Calculated properties

crystal	symmetry	system	theory	result
Ga$_{2}$PtSrSi	I4mm, #107	lattice fixed to that of SrPtAl$_{2}$Si	r2SCAN+rVV10	mean density of states in a window of roughly ±0.2 eV centred on E$_{F}$ 0.364 states/eV per atom
CrBa$_{2}$SbO$_{6}$	Fm$\bar{3}$m, #225	(111) in-plane biaxial strain of -0.75%	TASK	net magnetic moment μ 0.30 μ_B/atom